We ran r2SCAN+rVV10 with HSE06 band edges on H$_\text{Te}$ in alpha-bismuth(III) telluride (6c site with 3 Bi and 2 Te contacts averaging 3.36 Å, at the point in the growth window where the defect forms most readily, element-referenced μ(H) = -0.71 eV and μ(Te) = -0.45 eV) (remark: not checked against measurements) and found that its formation energy with Fermi level at valence band top (charge +1) is 1.66 eV, its formation energy with Fermi level at valence band top (charge 0) is 2.44 eV, its formation energy with Fermi level at valence band top (charge -1) is 3.02 eV, its formation energy with Fermi level at valence band top (charge -2) is 3.82 eV, its formation energy with Fermi level at valence band top (charge -3) is 3.98 eV and its formation energy with Fermi level in mid gap is 2.08 eV.

When the tetragonal (P42/nmc) phase of Hf$_{0.5}$Zr$_{0.5}$O$_2$ with cation-site Y on 12.5% of cation sites and anion-site F on 6.25% of anion sites (stress-free, Hf$_{14}$Zr$_{14}$Y$_4$O$_{60}$F$_4$ SQS supercell, one configuration) is calculated with DFT (LDA) (remark: not checked against measurements), the calculated band gap (counting any defect levels) is 4.12 eV.